Ga-on-Al substitutional defect near the amorphous Al₂O₃/amorphous InGaZn₄O₇ heterointerface (interface 2, depth 1.8 Å into a-Al₂O₃, 5 oxygen neighbors) was studied in DFT-HSE06 (remark: one site in one model; the glass itself may hold the carrier; involves a charge at which the stack's own anions bond to each other; not converged with the cell's size; this method missed its lab check), where its +2/0 trap level above the valence band edge of amorphous InGaZn₄O₇ equals 0.64 eV, its conduction band minimum of amorphous InGaZn₄O₇ minus the (+2/0) charge transition level equals 1.83 eV, its +2/0 trap level above the valence band edge of amorphous Al₂O₃ equals 0.64 eV and its conduction band minimum of amorphous Al₂O₃ minus the (+2/0) charge transition level equals 4.80 eV.
Within TASK, N-on-O substitutional defect near the amorphous HfO₂/amorphous InGaZn₄O₇ heterointerface (a-InGaZn₄O₇ side, 0.2 Å from interface 2, local coordination 2 Hf + 1 Zn) (remark: one site in one model; a metastable level in HSE06; the glass itself may hold the carrier; includes a wider rearrangement of the stack; not converged with the cell's size; the same calculation in HSE06 missed its lab check) is found to have a +3/+2 trap level above the valence band edge of amorphous InGaZn₄O₇ of 1.65 eV.